Computed values

Si2H6 adsorbed on O-precovered Mo(110) with 8.0 O atoms per nm², slab area 1.12 × 10⁻¹⁴ cm² per cell by rev-vdW-DF2 (remark: the layer rearranges into a higher form than its reference, and a lower one may exist; an adsorbate has partly split; an adsorbed state may be short-lived; it may split as it lands) → nearest surface Mo distance from adsorbate Si 2.49 Å, nearest surface Mo distance from adsorbate H 1.85 Å, length of the longest Si-H bond within the adsorbed species 1.73 Å, adsorbate Si–Si bond length 2.86 Å